First-principles data

[RPBE] monoclinic Sn₂GeSiO₈ [C2, #5], -3% strain applied along the [100] axis: strain energy per atom = 0.808 meV per atom, uniaxial stress (+ tensile, − compressive) = -0.481 GPa
[GGA-PBEsol] rhombohedral InCu₃O₂ [R3̄m, #166], +1.2% isotropic strain within the (0001) plane: atomic volume = 15.5 Å³/atom
[MS2] tetragonal MnFePd₆ [P4/mmm, #123], using the MnFeNi₆ cell parameters: net spin moment = 1.02 Bohr magnetons per atom
[GGA-PBE] monoclinic Ti₃VSi₄ [Pm, #6], 5 GPa: calculated Eg = 0.00 eV